First-principles data

| formula | space group | functional | calculated band gap [eV] |
|---|---|---|---|
| Mn2N | P-31m | HSE06 | 0.00 |
| CaVF5 | P21/c | HSE06 | 3.78 |